Formula  System  Method  Remark  Result
OH-terminated m-ZrO₂(001) (7.5 bridging OH nm⁻²)  surface Zr atom (bonded to 6 O, and to O of the adsorbate; 1.1 Å below the adsorbate-free surface's top heavy atom) beside the adsorbed product of the step O-Hf(C5H5)(NMe2)2* + H2O → O-Hf(C5H5)(NMe2)(OH)* + HNMe2 (earlier: HfCp(NMe2)3 binds at O-H and loses NMe2 as HNMe2), coverage 0.93 per nm²  HSE06 ΔSCF on r2SCAN+rVV10 geometries  its lab check passed, but had no case like this; the product may have lower forms; less sure, as electrons probably drifted into a level that the hole pulls down; less sure for a transition metal in a compound  Zr 3d5/2 CLS relative to the substrate component -0.19 eV
clean (100) surface of germanium with p(2×2) ordering of buckled dimers  Zr atom (in C9H17N2Zr; bonded to 2 N and 5 C, and to Ge of the surface) of the adsorbed product of the step ZrCp(NMe2)3 → Zr(C5H5)(NMe2)2* + NMe2*, coverage 0.78 per nm²  r2SCAN ΔSCF on r2SCAN+rVV10 geometries  not checked against measurements; the product may have lower forms; less sure, as electrons probably drifted into a level that the hole pulls down; less sure for a transition metal in a compound  shift in Zr 3d5/2 binding energy from Zr bonded to 3 N and 5 C in gas-phase ZrCp(NMe2)3 0.10 eV; final-state (screening) part of the Zr 3d5/2 shift (relative to Zr bonded to 3 N and 5 C in gaseous ZrCp(NMe2)3) -2.05 eV